Crystal	Case	Theory	Remark	E_seg,min (from a substitutional site in bulk CuAl2, negative if bound) [eV]
Co replacing Cu at the (211) twin in θ CuAl2	Γ = 1/0.74 atoms/nm²	DFT-PBEsol	not checked against measurements	-0.29